1. amorphous mixed oxide of indium, gallium and zinc in the atomic proportions 1:4:1, Ga atom (neighbours O at 1.88, 1.89 and 1.93 Å; H at 1.53 Å; nearest metal Ga at 2.87 Å; 1.53 Å from the defect) at an O vacancy holding one H (charge -1; as H on metal; the missing O was bonded to 3 Ga; nearest metals Ga at 1.7 Å, Ga at 1.7 Å, Ga at 1.7 Å, Ga at 3.5 Å and Ga at 3.7 Å): HSE06 on r2SCAN geometries (remark: such values missed their lab check; a learned potential made the glass; metals trap two of the electrons, and in HSE06 such forms are almost never as stable as charge +1) quadrupole coupling C_Q of ⁷¹Ga -35.9 MHz, field-gradient asymmetry η 0.27
2. single Ni adatom at a close-packed step of fcc Co(100): r2SCAN+rVV10 (remark: this method missed its lab check on metal adatoms) adsorption energy at the step's foot, from the free atom (negative if bound) -4.493 eV
3. clean W(110), C atom (in CO; bonded to O, and to 3 W of the surface) of reacted COS (split into CO (on W) and S (on W)), coverage 0.88 per nm²: r2SCAN on r2SCAN+rVV10 geometries (remark: other products may be lower) Bader charge of C (ground state) -0.03 e, Bader charge of C (with the core hole, counting its charge) -0.60 e, adsorbate's gain of Bader electrons with the core hole (which overstates the charge transfer) 1.09
4. atomic H on MeCp-precovered (1.9 nm⁻²) Ru(0001), 1.59 nm² cell: rev-vdW-DF2 shortest bond from adsorbate H to surface Ru 1.90 Å
5. clean (100)-oriented TiN surface, C atom (bonded to 2 H and 2 C) of intact adsorbed Si(nPr)(OMe)3, coverage 0.56 per nm²: PBEsol ΔSCF on r2SCAN+rVV10 geometries (remark: not checked against measurements; the hole is probably overscreened in this small cell) core-level C 1s binding-energy shift (relative to C bonded to 2 H and 2 C in gaseous Si(nPr)(OMe)3, after adding the adsorbate-free surface's work function) -1.75 eV
6. V_Si + 4 H near the Si4O5N2/Si(001) interface, 1.0 Å into the Si from interface 1: DFT-HSE06 (remark: one site in one model; one charge is only metastable; the defect moves or rebonds away from this site; this method missed its lab check) transition level above valence band of Si (+1/0) -0.84 eV
7. bixbyite O3Y2, Ca_Y–Si_Y center, charge 0, on the Y site with 6 O at 2.25 to 2.33 Å, atom: O with 1 Si at 1.67 Å, 2 Y at 2.53 to 2.55 Å and 1 Ca at 2.78 Å, 1.7 Å from the defect: DFT-r2SCAN Bader charge of O (ground state) -1.60 e, change in the Bader charge of O (from the perfect crystal) -0.13 e
8. amorphous Ga-Zn-O with Ga:Zn = 2:1, O atom (bonded to 2 Ga and 1 Zn; 3.57 Å from the defect) at interstitial H (charge +1; as a hydroxyl; nearest metals Ga at 2.3 Å, Ga at 2.4 Å, Ga at 2.6 Å, Ga at 3.3 Å and Ga at 3.3 Å): DFT-r2SCAN (remark: not checked against measurements; a learned potential made the glass; without the cell's charged background, about 0.2 eV higher per unit of positive charge; with the core hole its sign may differ) initial-state O 1s binding-energy shift (relative to its element's mean in the defect-free film) -0.10 eV, initial-state O 1s binding-energy shift (relative to the same atom without the defect) -0.12 eV
9. bixbyite In2O3 (Ia-3, cubic), Zn_In–Zn_In center, charge -1, spin 1/2, on the In site with 6 O at a mean 2.18 Å and the In site with 6 O at a mean 2.19 Å, about C1 symmetry, nucleus: In with 6 O at 2.14 to 2.25 Å, 2.25 Å from the atom with the most spin: DD-PBE0 on HSE06 geometries (remark: this charge is never the stable one) quadrupole coupling eQVzz/h of ¹¹⁵In -60.3 MHz, net spin on the atom (in its Voronoi cell) -0.009 electrons
10. amorphous mixed oxide of indium, gallium and zinc in the atomic proportions 1:3:2, Ga atom (bonded to 4 O; 2.75 Å from the defect) at interstitial H (charge -1; as H on metal; nearest metals In at 1.8 Å, In at 2.3 Å, Ga at 2.4 Å, Ga at 2.7 Å and Ga at 3.1 Å): DFT-r2SCAN (remark: such values missed their lab check; a learned potential made the glass; usually not the lowest form at this charge; includes a lasting rearrangement of the glass) quadrupole coupling C_Q of ⁷¹Ga -17.5 MHz, field-gradient asymmetry η 0.12
11. NH2/H-terminated Si(100)-(2×1) (one of each per dimer, all NH2 on one side of the row), etch step (*Si)2(*SiH)Si(NH2) + H2O(g) → (*Si)2Si(NH2)(OH) + *SiH2 (H2O breaking the Si-Si dimer bond), 1.18 nm² cell: RPBE//r2SCAN+rVV10 (remark: not checked against measurements) adsorption energy before reaction (negative if bound) -0.22 eV, reaction energy (from the separated reactants to the product) -0.25 eV
12. the aqueous half-reaction [TiF3(H2O)3]⁺ + e⁻ ⇌ [TiF3(H2O)3]: ωB97M-V/C-PCM//B3LYP-D4 with no outer waters and a literature proton hydration energy (remark: the same calculation in ωB97M-V/SMD missed its lab check) standard reduction potential vs SHE 0.56 V
13. GaInO4Zn (R3m, rhombohedral), Sn_Ga center, ordered model, charge +1, no free-carrier scattering, 1e20 defects/cm³: HSE06 (partly with r2SCAN force constants) + T-matrix and Boltzmann transport (remark: the same calculation in r2SCAN missed its lab check on dopants that give free carriers; the defect's scattering is probably a little low; the real, disordered material conducts heat much less well) mean phonon-defect scattering rate (1 THz) 0.098 ns⁻¹, mean phonon-defect scattering rate (1.5 THz) 0.63 ns⁻¹
14. amorphous mixed oxide of indium, gallium and zinc in the atomic proportions 10:1:1, In atom (bonded to 5 O at 2.05 to 2.23 Å), defect-free, quenched sample 6: DFT-r2SCAN (remark: such values missed their lab check, which had only other elements; a learned potential made the glass) quadrupole coupling C_Q of ¹¹⁵In 330 MHz, field-gradient asymmetry η 0.65
15. a Si dangling bond (backed by two O and one Si) near the interface of SiO2 on Si0.75Ge0.25(110) strained to Si, 1.4 Å into the amorphous SiO2 from interface 1, total charge 0, reaction: Si-F + H2O → Si-OH + HF: r2SCAN + harmonic transition-state theory (remark: one path at one site in one model; an end point may not be fully relaxed; more than one step, with one saddle converged; the reactants have a lower arrangement; only H's modes are counted, with one too many at the saddle; no tunnelling; not checked against measurements) kinetic isotope effect on the forward rate, hydrogen over deuterium (at 125 °C) 2.2, kinetic isotope effect on the forward rate, hydrogen over deuterium (at 400 °C) 1.5
16. an O dangling bond (backed by three Hf) near the interface of amorphous HfO2 on monolayer MoS2, 1.4 Å into the amorphous HfO2 from interface 2, total charge 0, reaction: O-H → bare O + H on a nearby anion: HSE06+D3(BJ) (remark: one path at one site in one model; not checked against measurements) forward barrier 0.27 eV, reverse barrier 0.40 eV, reaction energy (final less initial state) -0.13 eV
17. amorphous Na2Si2O5 with one added Mo atom, charge 0, mean over cells: DD-PBE0 on r2SCAN geometries (remark: not checked against measurements; a learned potential made the glass; a lower path may be missing; a saddle is unconfirmed; an electronic state is unsure) barrier to migrate 10 Å from its lowest site 4.12 eV
18. A-La2O3, C_La center, net spin 0 μB at charge -1 and 1 μB at charge -2, in a metastable form at charge -1: HISS + one-dimensional multiphonon theory with HSE06 coupling (remark: it has rearranged away from the named sites; one charge is never the lowest (negative U); the same atoms are lower as another defect; from an extrapolated curve; such values missed their lab check badly, and real capture can be far faster) direct multiphonon capture cross-section at 300 K (electron capture at charge -1) 4.2e-16 cm²
19. gas-phase dipolar dissociation e⁻ + Fe(C6H6)(C4H6) → Fe(C4H6)⁻ + C6H6⁺ + e⁻, ligand: butadiene: r2SCAN-D4//ωB97X-D3(BJ) (remark: not checked against measurements; the double hybrid and the other functionals disagree; a ground state's spin is unsure) thermochemical threshold energy at 0 K 10.84 eV
20. 4H-CSi, B_Si–Mg_Si center, 4H polytype, charge +1, spin 1, on the quasi-cubic site of Si and the quasi-cubic site of Si, about C1 symmetry, nucleus: Si with 4 C at 1.85 to 1.88 Å, 1.85 Å from the atom with the most spin: DFT-HSE06 (remark: the isotropic part lacks core polarization) principal ²⁹Si hyperfine value (smallest in size) 14.0 MHz, principal ²⁹Si hyperfine value (middle in size) 14.1 MHz, principal ²⁹Si hyperfine value (largest in size) 14.7 MHz
21. HfN (Fm-3m), free-standing 2.99 nm thick (111) film, 23 atomic layers, both faces Hf-terminated, 300 K, current along [10-1]: RPBE on rescaled r2SCAN geometries (remark: not checked against measurements; a slightly lower magnetic state may exist) ballistic conductance per width (Fermi level shifted by -0.2 eV) 25.6 G₀/nm, ballistic conductance per width (Fermi level shifted by -0.1 eV) 25.9 G₀/nm, ballistic conductance per width (Fermi level shifted by +0.1 eV) 27.6 G₀/nm, ballistic conductance per width (Fermi level shifted by +0.2 eV) 28.1 G₀/nm
22. diffusion of the pair of substitutional As and a vacancy on Si sites along the (011) twin boundary in MnP-type NiSi: DFT-r2SCAN (remark: not checked against measurements) migration barrier (along [100]) 1.44 eV, migration barrier (along [01-1]) 1.44 eV, migration barrier in the easiest direction minus the bulk's -0.05 eV, migration barrier in the easiest direction minus the bulk's, plus the segregation energy -0.30 eV
23. 2H-AlN, S_N–Zr_Al center, charge +1, spin 1/2, about Cs symmetry, nucleus: Al with 4 N at 1.86 to 1.96 Å, 2.84 Å from the atom with the most spin: PBEsol on HSE06 geometries quadrupole coupling eQVzz/h of ²⁷Al -5.32 MHz, net spin on the atom (in its Voronoi cell) 0.021 electrons
24. nitrided SiO2 layer on (11-20)-oriented 4H-SiC, C on Si's site (charge 0; 0.9 Å into the 4H-SiC from the interface; nearest its centre are C at 0.0 Å, O at 1.4 Å and N at 1.5 Å) in a stack: PBEsol on HSE06 geometries (remark: atoms' shifts narrowly missed their lab check; one small model of the interface) initial-state Si 2p binding-energy shift caused by the defect (one atom 2.8 Å from the defect's centre, the highest in value of 3 sorts there) 0.16 eV, initial-state Si 2p binding-energy shift caused by the defect (mean over 4 atoms 2.9 Å from the defect's centre, the lower in value of 2 sorts there) 0.04 eV, initial-state Si 2p binding-energy shift caused by the defect (one atom 2.9 Å from the defect's centre, the higher in value of 2 sorts there) 0.09 eV, initial-state O 1s binding-energy shift caused by the defect (one atom 3.1 Å from the defect's centre) -0.02 eV, initial-state N 1s binding-energy shift caused by the defect (one atom 3.2 Å from the defect's centre) -0.02 eV, initial-state C 1s binding-energy shift caused by the defect (mean over 2 atoms 3.4 Å from the defect's centre) -0.04 eV
25. HfO2 (Pca21), C on O's site next to Sc on Hf's site, charge +3, at a 3-fold site of O, C1 symmetry, local vibrational mode: the highest of 3: HSE06 at r2SCAN's lattice (remark: its lab check passed, but had no case like this) harmonic wavenumber 1367 cm-1
26. diamond-cubic Ge (Fd-3m, cubic), Cu_Ge center, at the measured lattice, charge 0, spin 1/2, about Cs symmetry, nucleus: Ge with 4 Ge at 2.45 to 2.47 Å, 6.12 Å from the atom with the most spin, mean of 4 alike: DFT-HSE06 (remark: probably depends on the cell's size; sensitive to the k-mesh) net spin on the atom (in its Voronoi cell) 0.017 electrons, net s spin on the atom (in its PAW sphere) 0.001 electrons, net p spin on the atom (in its PAW sphere) 0.011 electrons
27. thermal ALD of copper on Cu(111) with [CuI]3 as the precursor and SiH4 as the co-reactant, doses: 10 Pa for 2 s then 100 Pa for 10 s, with 5 s purges: a mean-field microkinetic model on RPBE//rev-vdW-DF2 (worse than guessing on published processes) (remark: this model missed its lab check; growth may be false or begin too cold, as the functionals may put it too far downhill; unlimited, CVD-like growth from an endless supply of gas, with solid Cu15Si4 favoured) net Cu growth per cycle (400 °C) 28 atoms/nm²
28. amorphous mixed oxide of indium, gallium and zinc in the atomic proportions 3:2:1, O atom (bonded to 2 In and 1 Ga; 2.62 Å from the defect) at interstitial H (charge -1; as H on metal; nearest metals In at 1.9 Å, In at 1.9 Å, Zn at 2.3 Å, In at 2.7 Å and Ga at 3.3 Å): DFT-r2SCAN (remark: not checked against measurements; a learned potential made the glass; usually not the lowest form at this charge; without the cell's charged background, about 0.2 eV higher per unit of positive charge; with the core hole its sign may differ) initial-state O 1s binding-energy shift (relative to its element's mean in the defect-free film) -0.28 eV, initial-state O 1s binding-energy shift (relative to the same atom without the defect) -0.15 eV
29. OSG (SiCOH) with a Si-CH2-Si to Si-O-Si ratio of 1:3 (Si32C16O48H32 cell), reaction Si-C + H2S → Si-SH + H-C of one molecule with one Si-C bond, at one 1.9 Å bond picked for a low product, with the attacked Si bonded to 1 O and 3 C, and the leaving C to 2 H and 2 Si at angles of 108°, 109° and 117° to the bond: r2SCAN on r2SCAN+rVV10 geometries (remark: barely checked against measurements; the glass is a bond-switching model; probably about 0.2 eV too low, to judge by coupled cluster on molecules) transition-state energy (relative to the free gas and the empty glass) 2.83 eV, activation barrier (from the molecule's lowest state beside the bond) 2.65 eV
30. beta-Ga2O3, Rh_Ga center, octahedral Ga site, neutral, 1e20 defects/cm³: r2SCAN + T-matrix and Boltzmann transport (remark: this method missed its lab check; the longest shear waves are probably too slow) mean phonon-defect scattering rate from the mass change alone (1 THz) 0.019 ns⁻¹
31. anatase O2Ti (I41/amd, tetragonal), Mn_Ti center, net spin 3 μB at charge 0 and 4 μB at charge -1: HSE06 + one-dimensional multiphonon theory (remark: other routes probably dominate; such values missed their lab check badly, and real capture can be far faster) direct multiphonon capture cross-section at 300 K (electron capture at charge 0) 1.1e-19 cm², direct multiphonon capture cross-section at 150 K (electron capture at charge 0) 1.5e-19 cm², direct multiphonon capture cross-section at 450 K (electron capture at charge 0) 8.7e-20 cm², direct multiphonon capture coefficient at 300 K (electron capture at charge 0) 1.3e-12 cm³/s, activation energy of the capture cross-section near 300 K (electron capture at charge 0) -0.01 eV
32. surface reaction CHCHC(CC)CC_ads → CCHC(CC)CC_ads + H_ads on RuAl(110), Al/Ru termination: rev-vdW-DF2 C-H distance in the transition state (breaking bond) 1.54 Å, magnitude of the transition state's imaginary frequency (rigid slab) 715 cm-1, net Bader charge on the adsorbate in the transition state -2.36 e, zero-point correction to the forward barrier -0.13 eV